[HSE] alpha-Al2O3, complex of the H interstitial and Al-site La (H_i–La_Al), charge 0, spin 1/2, about C1 symmetry, nucleus: O with 4 Al at 1.88 to 2.02 Å and 1 H at 2.00 Å, 2.0 Å from the atom with the most spin (remark: this charge is never the stable one): ¹⁷O isotropic hyperfine coupling constant = -45.8 MHz, ¹⁷O anisotropic hfi parameter (A∥ − a)/2 = -10.2 MHz, nuclear quadrupole coupling constant of ¹⁷O = 2.15 MHz, asymmetry parameter of the electric-field-gradient (EFG) tensor = 0.31, atomic spin population (Voronoi partitioning) = 0.056 electrons, s-projected spin magnetization within the atom's PAW sphere = 0.005 electrons
[RPBE//rev-vdW-DF2] reaction Ti(CH3)2(Cp)* → Ti(CH3)2* + (Cp)* on Si/Ti-terminated C54-TiSi2(131) (axes a < b < c) (remark: a much lower path may exist; DFT didn't follow the whole path): transition-state energy relative to the adsorbed reactant = 1.68 eV
[PBEsol on HSE06 geometries] rutile TiO2 [P42/mnm], F on O's site next to F on O's site, charge 0, spin 1, about C2 symmetry, nucleus: Ti with 6 O at 1.91 to 2.00 Å, 3.56 Å from the atom with the most spin, mean of 2 alike (remark: hardly checked against measurements for such a metal; the orbital term is left out, and may be large): ⁴⁷Ti anisotropic hyperfine coupling b (A∥ = a + 2b) = -0.17 MHz
[ωB97M-V//ωB97X-D3(BJ)] gaseous TeMe(NiPr2), name: (diisopropylamido)(methyl)tellurium (remark: the ion is at best metastable): change in cation energy upon geometry optimization from the neutral structure = -0.73 eV